Simulation summary

formula & symmetry & system & theory & remark & result & measured \\
\hline
Ti3Co2NiSi3 & P3m1 & - & MACE-MPA-0 (machine-learned potential) & without LO-TO splitting & highest zone-center phonon frequency 321 cm⁻¹ & - \\
Lu3CP & Cmcm & - & DFT-PBEsol & - & bulk modulus 103 GPa & - \\
C$_{16}$H$_{10}$ZnN$_{4}$O$_{2}$ & #2 & +1.2% uniaxial strain along [100] & r²SCAN+D3(BJ) & doubtful: the cell isn't fully relaxed & mean electron effective mass 6.02 electron masses & - \\
Au$_{5}$Cr$_{2}$Si & #55 & - & optB86b-vdW & not the ground state & density of states within about 0.4 eV of the Fermi level 0.470 states/eV per atom; spin polarisation near the Fermi level 1.42 %; largest spin moment on one atom 3.452 μB & - \\
O$_{6}$PbSrVZr & #216 & - & hybrid DFT (HSE06) & - & largest spin moment on one atom 1.026 μB & - \\
V3W2 & C2/m & - & DFT-PBEsol & - & density of states within about 0.2 eV of the Fermi level 1.030 states/eV per atom; shear modulus (Hill average) 70.06 GPa; Young's modulus (Hill average) 192.0 GPa; Poisson's ratio (Hill average) 0.370; longitudinal speed of sound in a polycrystal 5.253 km/s; transverse speed of sound in a polycrystal 2.384 km/s & - \\
Co$_{3}$Fe$_{2}$ & #156 & - & CHGNet 0.3.0 (machine-learned potential) & - & volume 11 Å³ per atom & - \\
RhCo2Ni & Pmm2 & - & DFT-PBEsol & - & lowest optical phonon at the zone centre (negative if imaginary) 127.9 cm⁻¹ & - \\
IrTi & #123 & +0.8% uniaxial strain along [110] & SevenNet-0 (machine-learned potential) & - & energy relative to the unstrained cell 0.347 meV/atom; uniaxial stress, positive in tension 0.887 GPa & - \\
U4Te3O4 & I4/mmm & +4.5% uniaxial strain along [001] & hybrid DFT (HSE06) & - & net magnetic moment 0.9 μB per atom & - \\
Sr2FeMoO6 & P4/mmm & ordered P4/mmm structure with 67% unlike-atom pairs & DFT (r2SCAN) & doubtful & density 5.673 g/cm³; mean distance to the nearest neighbour 2.113 Å & Sr2FeMoO6 (double perovskite, P4/mmm): density 5714 kg/m³ \\
Ag$_{2}$Sc$_{3}$ & #139 & - & DFT (r2SCAN) & - & bulk modulus 73 GPa & - \\
InPd$_{2}$Pu$_{2}$ & #127 & - & PBEsol+D3(BJ) & not the ground state & volume 20 Å³ per atom & - \\
Co$_{2}$Cu$_{2}$Ti$_{3}$ & #139 & at 3 GPa & DFT-PBEsol & - & change in volume -1.785 % & - \\
TiSi4C5 & R3m & - & DFT (r2SCAN) & - & formation energy -0.3 eV per atom & - \\
ordered Hf$_{0.75}$Zr$_{0.25}$O$_{2}$ & #115 & - & MACE-MPA-0 (machine-learned potential) & - & volume 11 Å³ per atom & - \\